Simulation summary

| compound | space group | theory | remark | heat of formation [eV per atom] |
|---|---|---|---|---|
| WMo2VTe8 | Pm | optB88-vdW | doubtful: it includes the strain energy of another functional's geometry | -0.21 |